YAP (yttrium monoaluminate)
functional: the RPA on formation and cohesion (on PBEsol's orbitals)
cohesive energy in the random-phase approximation: 6.53 eV atom⁻¹
ACFDT-RPA formation energy: -3.65 eV atom⁻¹
measured: formation enthalpy -1813.4 kJ/mol (perovskite, 298 K)